First-principles data

DFT-r2SCAN run on Ba-Cu-Zn compound Ba2CuZn in Amm2, (110) face, d_slab = 9.8 Å finished: average distance from each atom to its closest neighbor = 2.881 angstrom, z_max − z_min of the slab's atomic positions = 8.402 angstrom, smallest interatomic separation = 2.490 angstrom
DFT-PBEsol run on CrAl4 in I4/m, (001) surface, 10.3 Å film (remark: doubtful) finished: average distance from each atom to its closest neighbor = 2.635 angstrom, z_max − z_min of the slab's atomic positions = 8.842 angstrom, smallest interatomic separation = 2.615 angstrom
DFT-r2SCAN run on Ta-Co compound Ta2Co in I4/mcm, (100) face, d_slab = 9.1 Å finished: average distance from each atom to its closest neighbor = 2.506 angstrom, z_max − z_min of the slab's atomic positions = 7.590 angstrom, smallest interatomic separation = 2.427 angstrom
DFT-r2SCAN run on Zr3NbGa2C2 (zirconium niobium gallium carbide) in P3m1, (11-20) face, d_slab = 8.1 Å finished: average distance from each atom to its closest neighbor = 2.283 angstrom, z_max − z_min of the slab's atomic positions = 6.661 angstrom, smallest interatomic separation = 2.066 angstrom
DFT-PBEsol run on Cr-Al compound CrAl12, thin film exposing the (001) face, thickness ~8 Å, Si replacing the outermost Al atoms finished: average distance from each atom to its closest neighbor = 2.510 angstrom, geometric thickness (center to center of the outermost atoms) = 6.470 angstrom, distance from a substituted site to the nearest host atom in the film = 2.332 angstrom
DFT-r2SCAN run on Mg-Cu compound Mg5Cu in P-62m, (10-10) face, d_slab = 18.4 Å finished: average distance from each atom to its closest neighbor = 2.934 angstrom, z_max − z_min of the slab's atomic positions = 16.74 angstrom, smallest interatomic separation = 2.886 angstrom
DFT-r2SCAN run on Zr2Ta2WC5 (zirconium tantalum tungsten carbide) in C2/m, (100) face, d_slab = 18.4 Å finished: average distance from each atom to its closest neighbor = 2.155 angstrom, z_max − z_min of the slab's atomic positions = 17.21 angstrom, smallest interatomic separation = 1.885 angstrom
DFT-r2SCAN run on Au-Ag-Sn compound AuAgSn2 in P21/m, (001) face, d_slab = 14.1 Å finished: average distance from each atom to its closest neighbor = 2.821 angstrom, z_max − z_min of the slab's atomic positions = 12.91 angstrom, smallest interatomic separation = 2.760 angstrom
DFT-r2SCAN run on Na2Li2IrO4 (sodium lithium iridium oxide) in C2/m, (001) face, d_slab = 18.0 Å finished: average distance from each atom to its closest neighbor = 2.006 angstrom, z_max − z_min of the slab's atomic positions = 16.32 angstrom, smallest interatomic separation = 1.824 angstrom
DFT-PBEsol run on Sr2UCu2S5 in C2/m, (010) surface, 7.8 Å film finished: average distance from each atom to its closest neighbor = 2.419 angstrom, z_max − z_min of the slab's atomic positions = 6.950 angstrom, smallest interatomic separation = 2.187 angstrom
DFT-r2SCAN run on BaInSb (barium indium antimonide) in Pnma, (100) face, d_slab = 8.2 Å finished: average distance from each atom to its closest neighbor = 3.003 angstrom, z_max − z_min of the slab's atomic positions = 6.945 angstrom, smallest interatomic separation = 2.744 angstrom
DFT-r2SCAN run on Lu-Rh-Sn compound LuRhSn in P-62m, (10-10) face, d_slab = 6.5 Å finished: average distance from each atom to its closest neighbor = 2.738 angstrom, z_max − z_min of the slab's atomic positions = 4.949 angstrom, smallest interatomic separation = 2.663 angstrom
DFT-r2SCAN run on (100)-oriented GeSc5Te5 surface in C2/m, d_slab = 12.1 Å finished: average distance from each atom to its closest neighbor = 2.782 angstrom, z_max − z_min of the slab's atomic positions = 10.69 angstrom, smallest interatomic separation = 2.611 angstrom
DFT-r2SCAN run on Ti-Ru compound Ti3Ru in Immm, (100) face, d_slab = 9.2 Å finished: average distance from each atom to its closest neighbor = 2.528 angstrom, z_max − z_min of the slab's atomic positions = 7.599 angstrom, smallest interatomic separation = 2.409 angstrom
DFT-HSE06 run on Mg2PbS3 (magnesium lead sulfide) in P-3m1, (11-20) face, d_slab = 7.6 Å finished: average distance from each atom to its closest neighbor = 2.488 angstrom, z_max − z_min of the slab's atomic positions = 6.398 angstrom, smallest interatomic separation = 2.424 angstrom
DFT-r2SCAN run on Ti3Al in Pmmn, (001) surface, 10.1 Å film finished: average distance from each atom to its closest neighbor = 2.696 angstrom, z_max − z_min of the slab's atomic positions = 8.342 angstrom, smallest interatomic separation = 2.539 angstrom